First-principles data

When the C_Si–F complex near the interface between SiO2 and the polar faces of 4H-SiC (at a depth of 5.8 Å in 4H-SiC, measured from interface 1 between its Si face (0001) and SiO2) is calculated with HSE06 (remark: one site in one model), the net spin magnetic moment in charge state -1 is 0.00 μB. We ran HISS on a dangling bond on a Si atom bonded to three N, with O added, near the interface of Si3N4 on the polar orientations of Al0.25Ga0.75N (interface 2, Al0.25Ga0.75N (000-1) (N face)/amorphous Si3N4, d = 1.0 Å into the Si3N4) (remark: one site in one model; the site was built around H, so may be tight; a lower structure may be missing; the passivant also bonds to other atoms; its rebonding leaves an atom further out short of a bond; not checked against measurements) and found that its reaction energy ΔE of passivation by atom exchange with O2 molecules, for a Fermi level in the middle of the Al0.25Ga0.75N band gap (ΔE < 0 if exothermic) is -2.95 eV and its passivation reaction energy (negative if exothermic) from H2O, releasing H2 (Fermi level at mid-gap of Al0.25Ga0.75N) is -0.19 eV. We ran detailed balance with unit sticking on rev-vdW-DF2 on ZrCp2Cl2 adsorbed on Al-terminated D023-ZrAl3(110) (remark: this method missed its lab check on binding energies) and found that its common logarithm of the desorption rate coefficient k_des in s⁻¹ at 200 °C is 7.5, its common logarithm of the desorption rate coefficient k_des in s⁻¹ at 300 °C is 9.1 and its common logarithm of the desorption rate coefficient k_des in s⁻¹ at 400 °C is 10.3. When defect complex of an oxygen vacancy and an added sulfur atom near the a-Al2O3/a-InGaZn4O7 heterointerface (0.1 Å into the a-Al2O3 from interface 1) is calculated with HISS (remark: one site in one model; a metastable level in HSE06; the defect moves or rebonds away from this site; its depth differs with its charge; the same calculation in HSE06 missed its lab check), the +6/+4 trap level above the valence band edge of amorphous InGaZn4O7 is 1.52 eV. We ran RPBE on r2SCAN geometries on the recoil ejection of N from the surface of free monolayer of h-BN (kick along the outward normal to the N atom, which has 3 N-B bonds to the surface and is outermost, 4.06 nm² cell at 0 K) (remark: not checked against measurements) and found that its frozen-geometry removal energy E_rem of neutral N is 12.57 eV. We ran PBE0-D3(BJ)//ωB97X-D3(BJ) on the gas-phase protolysis Nb((CH3)3CN)(N(CH3)2)3 + (CH3)2NNH2 → Nb(CH3N(CH3)NH)((CH3)3CN)(N(CH3)2)2 + HN(CH3)2 (remark: the same calculation in ωB97M-V missed its lab check on activation energies) and found that its H(TS) − H(separated reactants) at 298 K on the singlet (S = 0) surface is 14.5 kJ mol⁻¹. When an O atom (bonded to 1 In, 1 Ga and 1 Zn; 3.84 Å from the defect) at interstitial H (charge +1; as a hydroxyl; nearest metals Zn at 2.4 Å, Ga at 2.7 Å, Zn at 2.8 Å, Ga at 2.8 Å and Zn at 2.9 Å) in amorphous InGaZnO4 of low density (5.53 g/cm³) is calculated with r2SCAN (remark: such values missed their lab check; a learned potential made the glass), the electric quadrupole coupling constant C_Q of the O-17 nucleus is 5.68 MHz and the quadrupolar asymmetry is 0.43. When an unsupported 6-cation-layer (100) slab cleaved from ferroelectric o-Hf0.5Zr0.5O2 (Pca21) (c the polar axis, planes alternately Hf and Zr, 1×2 in-plane supercell, bare, 2 Hf replaced by Ga and 1 missing O per 51 Å² cell, dopants in the middle layers) is calculated with r2SCAN+rVV10 (remark: not checked against measurements; the doped film is only metastable; the k-mesh can miss a band edge), the ionisation energy at the face with the higher vacuum level before doping is 7.66 eV, the ionisation energy at the face with the lower vacuum level before doping is 6.79 eV, the EA on the side with the higher vacuum level before dopant incorporation is 4.41 eV, the electron affinity at the face with the lower pre-doping vacuum level is 3.53 eV and the calculated energy band gap (counting any surface states) is 3.26 eV. We ran r2SCAN on HSE06 geometries on the Cl_O–Zn_Al center in alpha-Al2O3 (charge +1, spin 1/2, about C1 symmetry, nucleus: Cl with 3 Al at 2.14 to 2.25 Å and 1 Zn at 2.41 Å, part of the defect, 2.7 Å from the atom with the most spin) (remark: the isotropic part lacks core polarization; in a test radical the isotropic part was over 25% off the all-electron value) and found that its ³⁵Cl isotropic hyperfine coupling constant is 0.41 MHz and its ³⁵Cl dipolar hyperfine constant T (A∥ = a_iso + 2T) is 2.19 MHz. When gaseous WMe4 (name: tetramethyltungsten) is calculated with binary-encounter-Bethe (BEB) theory on G0W0 levels//ωB97X-D3(BJ) (remark: not checked against measurements), the maximum total electron ionization cross section σ_max is 20.7 Å² and the E(σ_max) for electron-impact ionization is 66 eV. We ran LAK on r2SCAN geometries on an O atom (bonded to 4 In; 3.70 Å from the defect) at an O vacancy holding one H (charge +1; as H on metal; the missing O was bonded to 3 In; nearest metals In at 2.1 Å, In at 2.2 Å, In at 2.3 Å, In at 3.1 Å and In at 3.2 Å) in am-In2O3 (remark: such values missed their lab check; a learned potential made the glass) and found that its electric quadrupole coupling constant C_Q of the O-17 nucleus is -1.71 MHz. When an O atom (neighbours Ga at 1.85 Å (which has 3 O), Zn at 1.93 Å (5 O), In at 2.07 Å (5 O); 2.33 Å from the defect) at an O vacancy (charge 0; the missing O was bonded to 1 In and 2 Ga; nearest metals Ga at 1.1 Å, Ga at 1.7 Å, In at 2.6 Å, In at 3.0 Å and Zn at 3.3 Å) in amorphous mixed oxide of indium, gallium and zinc in the atomic proportions 2:1:1 is calculated with HSE06 ΔSCF on r2SCAN geometries (remark: not checked against measurements; a learned potential made the glass), the ΔEB(O 1s) with respect to the pristine-film O average is -0.20 eV. We ran r2SCAN+rVV10 on polar orthorhombic (Pca21) ZrO2 with C on 1.56% of the anion sites and compensating vacancies on 1.56% of the O sites (stress-free, Zr32CO62 cell) and found that its effective coordination of Zr atoms is 6.6, its mean bond distance of Zr to its bonded neighbours is 2.147 Å, its effective coordination of O atoms is 3.4, its mean bond distance of O to its bonded neighbours is 2.145 Å, its effective coordination of C atoms is 3.9 and its mean bond distance of C to its bonded neighbours is 2.198 Å. When an N atom (bonded to 2 C and Sn; N-C 1.44 to 1.45 Å, N-Sn 2.03 Å; one of 2 alike) of intact adsorbed Sn(NMe2)4 on bare, unpassivated (100) TiN (0.86 nm⁻² coverage) is calculated with r2SCAN on r2SCAN+rVV10 geometries (remark: at best metastable, as a reacted form is lower), the net Bader charge of the nitrogen atom in the ground state is -1.27 e. We ran rev-vdW-DF2 + harmonic transition-state theory on boron outdiffusion at the copper (110) surface (absorbed B (up to 2.15 Å deep) to adsorbed, each in its lowest-energy site, 1.8 atoms/nm²) (remark: not checked against measurements; a host atom moved far off its site; the saddle leads to a state with a displaced host atom) and found that its lg(k/s⁻¹) at 200 °C is 10.4, its lg(k/s⁻¹) at 300 °C is 10.9 and its lg(k/s⁻¹) at 400 °C is 11.2. We ran LDA on rutile TiO2 with 4 Zn for Ti and 8 Ta for Ti in 12 formula units (lowest arrangement found, stress-free, space group P42/mnm, the ideal rutile cell's axes a ≤ b, single domain at 0 K and fixed strain) (remark: the same calculation in r2SCAN+rVV10 missed its lab check; undoped rutile TiO2 comes out much too soft) and found that its orientationally averaged static dielectric constant is 35.7, its static k-value in the a direction is 36.0, its b-axis static dielectric constant is 36.0 and its εc(0) is 35.1. We ran DD-PBE0 on r2SCAN geometries on W_i in amorphous Si2N2O (charge state +3, EF at midgap, averaged over the lowest-energy site of each cell) (remark: not checked against measurements; a learned potential made the glass; the guest binds to a flaw of the glass in some cells) and found that its solution energy relative to a free W atom is -0.70 eV. When the reaction GaCl3(g) + NH2* → NH(GaCl2)* + HCl(g) (exchange with a surface group; the two bonds swap partners) at a surface Al atom on H-terminated AlN(0001) apart from the reaction site (0.75 ML H coverage, H on an adjacent Al, 1.00 nm² surface cell) is calculated with ωB97M-V//r2SCAN+rVV10 (remark: not checked against measurements; the surface rearranged as it relaxed), the reaction energy from separated reactants to separated products is -0.67 eV. When the Sr_Hf–Ti_Hf center in monoclinic HfO2 (charge -1, spin 1/2, about C1 symmetry, nucleus: O with 3 Hf at 2.05 to 2.12 Å, 2.68 Å from the atom with the most spin) is calculated with DD-PBE0 on HSE06 geometries (remark: this charge is never the stable one; the sign means little, as η is near 1), the electric quadrupole interaction constant eQV_zz/h of O-17 is 0.65 MHz. We ran optB88-vdW//rev-vdW-DF2 on the reaction SiH3Cl* → SiH3* + Cl* on Si-terminated MnP-type RhSi(011) (axes b < a < c) precovered with 4.4 CH2CHCH2 per nm² (lateral cell area: 1.58 nm²) (remark: the same calculation in rev-vdW-DF2 missed its lab check on clean surfaces' barriers; the layer rearranges into a higher form than its reference, and a lower one may exist; the path may rise further; only an estimate, as no saddle converged) and found that its reverse reaction barrier with respect to separately adsorbed products is 1.52 eV and its transition-state energy relative to the gas-phase reactant is 1.01 eV. When CH3CH(CH3)OH on (CH3)3CN-precovered Mo(110) (2.9 (CH3)3CN/nm²) (lateral cell area: 1.75 nm²) is calculated with optB88-vdW//rev-vdW-DF2 (remark: the same calculation in rev-vdW-DF2 missed its lab check on clean surfaces; the clean surface's cell may differ in width), the change in adsorption energy relative to the clean surface (positive = weaker binding) is 0.47 eV. When α-Ga2O3 (R-3c) with 1.56 % of the Ga atoms substituted by Ge, i.e. 6.5×10²⁰ Ge per cm³ (neutral dopants in a periodic supercell, undoped r2SCAN lattice parameters, without SOC) is calculated with LAK on r2SCAN geometries (remark: the same calculation in HSE06 missed its lab check), the calculated Δ(EC − EV) of the pristine host with the same density n of jellium-compensated electrons is -0.006 eV, the m*_opt (undoped host + jellium, same electron concentration) is 0.376 m_e and the unscreened ħω_p (undoped host, same electron count, jellium background) is 1.54 eV. When a Ga atom (bonded to 3 N at 1.97 to 2.07 Å and 1 Ga at 2.65 Å; 1.9 Å from the defect's centre; 4.5 Å into the GaN from the interface) (the higher in binding energy of 2 such) at an N vacancy (charge -1; 3.4 Å into the GaN from the interface) in a stack of SiO2-covered GaN(1-100) is calculated with HSE06 ΔSCF (remark: atoms' shifts narrowly missed their lab check; one small model of the interface), the Ga 2p binding energy minus its average over interior sites of the GaN without the defect is -0.89 eV. We ran r2SCAN+rVV10 on the reaction OH* + HCOOH → O2CH* + H2O (surface group's replacement) on hydroxylated β-Ga2O3(010) surface (5.8 terminal OH nm⁻², 5.8 bridging OH nm⁻²) (lateral cell area of 1.37 nm²) and found that its ZPE contribution to the adsorption energy of the precursor state before reaction is 0.01 eV and its ZPE(separated products) − ZPE(separated reactants) is -0.06 eV. We ran r2SCAN+rVV10//rev-vdW-DF2 on the reaction HCl* → Cl* + H* on Si-terminated NbSi2(10-12) precovered with 13.7 O per nm² (lateral cell area: 1.53 nm²) (remark: the same calculation in rev-vdW-DF2 missed its lab check on clean surfaces' barriers; the layer has a lower arrangement that the search missed; the surface itself rearranges; counts from the reactant's rearranged layer; the top may be too high, as its layer is in a higher form than the reactant's; may include a further rebuilding of the surface; a lower path, on which other bonds change too, may exist; any barrier to entering the layer is left out; no saddle, as the path falls straight to the products) and found that its top of the proposed energy profile, with the gas-phase reactant as the zero of energy is -0.10 eV. When an O vacancy with added H near the interface of amorphous ZrO2 on amorphous Al2O3 (5.4 Å into the amorphous ZrO2 from interface 1) is calculated with r2SCAN (remark: one site in one model; includes a wider rearrangement of the stack; its depth differs with its charge; not checked against measurements), the binding energy with respect to atomic H (positive = exothermic binding), q = 0 → 0 is 3.13 eV and the energy released on binding a free H atom, with the Fermi level at the conduction-band minimum of amorphous ZrO2 is 3.63 eV. We ran HSE06 on r2SCAN+rVV10 geometries on Ga/Gd co-substituted AlN in the layered hexagonal phase, kept flat, with cation-site fractions of 12.5% and 12.5%, respectively (zero pressure, one Al36Ga6Gd6N48 SQS) (remark: this method missed its lab check; 4f levels left out) and found that its calculated energy band gap (counting any defect levels) is 3.38 eV. We ran r2SCAN on Ru (Fm-3m) (under [111] uniaxial compressive stress) and found that its E_strain at 0.8% compressive strain is 1.8 meV atom⁻¹, its E_strain at 2% compressive strain is 11.0 meV atom⁻¹ and its E_strain at 4% compressive strain is 46.0 meV atom⁻¹. We ran HSE06 on r2SCAN+rVV10 geometries on Pca2₁ Hf0.5Zr0.5O2 with Mg on 3.12% and W on 3.12% of the cation sites (no applied stress, one quasirandom Hf15Zr15MgWO64 supercell, single-domain homogeneous reversal by way of the T phase (P4_2/nmc)) (remark: the tetragonal structure is no minimum here, so the path may pass by others) and found that its calculated energy band gap (at the transition state) is 4.20 eV. When an ordered monolayer of the phosphonic acid C11H26NO3P (R-PO(OH)2 → RPO3H* + ½ H2, R = 11-aminoundecyl) on (110) face of bare tungsten (2-molecule cell, 4.04 molecules/nm²) is calculated with rev-vdW-DF2 (remark: not checked against measurements), the monolayer formation energy per molecule from the uncoated substrate and the vapor (negative values favorable) is -3.63 eV, the monolayer formation energy per unit area from the uncoated surface and the gas (negative if favourable) is -14.7 eV/nm² and the work function of the bare surface is 5.12 eV. When an Ag_i center in zinc-blende ZnS (F-43m) is calculated with r2SCAN, the closest silver–sulfur distance, charge state -1 is 2.37 Å. We ran LAK on r2SCAN geometries on an O atom (bonded to 1 In, 1 Ga and 2 Zn; 2.88 Å from the defect) at an O vacancy (charge +2; the missing O was bonded to 2 In and 2 Zn; nearest metals In at 2.3 Å, In at 2.6 Å, Zn at 2.7 Å, Zn at 3.0 Å and Zn at 3.1 Å) in amorphous mixed oxide of indium, gallium and zinc in the atomic proportions 2:1:3 (remark: such values missed their lab check; a learned potential made the glass) and found that its electric quadrupole coupling constant C_Q of the O-17 nucleus is -2.46 MHz.